formula  space group  case  functional  remark  ΔHf [eV atom⁻¹]
Ag8Sn  I4/mmm  -  DFT (LDA)  -  -0.02
VCrMo2C2N2  P-3m1  -  MACE-MPA-0 (machine-learned potential)  -  -0.30
MnNi4Ge6  I-42m  -  vdW-DF-cx  doubtful: it includes the strain energy of another functional's geometry  -0.12
FePtNiSi3  Pmm2  -  DFT-PBEsol  -  -0.36
Fe4As3PSe4  P-1  P-1 ordered phase, 50% dissimilar pairs  DFT-r2SCAN  -  -0.22
Mg2ZnO3  P-3m1  -  PBEsol+D3  doubtful: it includes the strain energy of another functional's geometry  -2.36
CsTcBr6  R-3m  -  DFT (LDA)  -  -1.14
SrZnS2O8  P-3  -  MACE-MPA-0 (machine-learned potential)  -  -1.96